Computed values

At the r²SCAN with HSE06 band edges level, H incorporated on the P sublattice in zinc-blende boron phosphide (F4̄3m, no. 216) (remark: such peaks were too low in GaN) shows an emission peak if radiative (electron capture at charge +1) of 1.14 eV.